Calculated properties

monolayer antimonene on Td-WTe2 | r2SCAN+rVV10 | unrelaxed interfacial cleavage energy 0.224 J m-2 | height of the monolayer above the substrate surface 3.54 Å | contact work function 4.72 eV | vacuum level shift on adding the 2D layer 0.0426 eV
WSe2 monolayer contacted by TaN(110) | r2SCAN+rVV10 | unrelaxed interfacial cleavage energy 1.22 J m-2 | height of the monolayer above the substrate surface 2.61 Å | contact work function 4.38 eV | vacuum level shift on adding the 2D layer -0.363 eV
α-In2Se3 monolayer (tetrahedral In down) contacted by PtTe | r2SCAN+rVV10 | unrelaxed interfacial cleavage energy 0.313 J m-2 | height of the monolayer above the substrate surface 3.26 Å | contact work function 4.77 eV | vacuum level shift on adding the 2D layer 1.30 eV
monolayer ZrS2 on V(100) | r2SCAN+rVV10 (remark: the sheet didn't stay whole) | unrelaxed interfacial cleavage energy 4.26 J m-2 | height of the monolayer above the substrate surface 1.24 Å | contact work function 3.83 eV | vacuum level shift on adding the 2D layer 1.35 eV
MoSSe monolayer (Se side down) contacted by Sc(10-10) | r2SCAN+rVV10 (remark: the sheet didn't stay whole) | unrelaxed interfacial cleavage energy 4.05 J m-2 | height of the monolayer above the substrate surface 1.77 Å | contact work function 3.67 eV | vacuum level shift on adding the 2D layer 1.75 eV
monolayer PbI2 on NiSi2(111) | r2SCAN+rVV10 | unrelaxed interfacial cleavage energy 0.238 J m-2 | height of the monolayer above the substrate surface 3.41 Å | contact work function 4.62 eV | vacuum level shift on adding the 2D layer -0.244 eV
GaSe monolayer contacted by Ti2CCl2 | r2SCAN+rVV10 | unrelaxed interfacial cleavage energy 0.223 J m-2 | height of the monolayer above the substrate surface 3.49 Å | contact work function 4.63 eV | vacuum level shift on adding the 2D layer 0.0470 eV
SnS2 monolayer contacted by WSi2(110) | r2SCAN+rVV10 (remark: the sheet didn't stay whole) | unrelaxed interfacial cleavage energy 3.01 J m-2 | contact work function 4.28 eV | vacuum level shift on adding the 2D layer 1.17 eV